## hexagonal MnAu$_3$ in P6$_3$/mmc, No. 194
r²SCAN results
density: 15.73 g/cm³
energy above competing phases: 24 meV/atom
cohesive energy: 3.59 eV/atom
states at Fermi level: 0.36 per eV per atom